Simulation summary

[G0W0 with spin-orbit coupling] La₁₀Bi₈O₂₇ [P1]: theoretical bandgap energy = 2.6 eV
[HSE06] Cs₂NaVO₄ [P2₁/m]: theoretical bandgap energy = 5.6 eV
[r2SCAN] BaAuGa₂Ge [I4mm]: theoretical bandgap energy = 0.0 eV
[HSE06] Ba₃La₄O₉ [R3]: theoretical bandgap energy = 4.4 eV
[HSEsol] SrCa5Pb2Br16 [Cm]: theoretical bandgap energy = 4.9 eV
[r2SCAN] Zr3Sn [Pm-3m]: theoretical bandgap energy = 0.0 eV; vs experimental value: Zr3Sn (A15, Pm-3n): band gap 0 eV (a metal, no gap)
[HSE06] Mg₂Mn₂Nb₂O₉ [P-3c1]: theoretical bandgap energy = 3.6 eV
[r2SCAN] NbNi31 [I4/mmm]: theoretical bandgap energy = 0.0 eV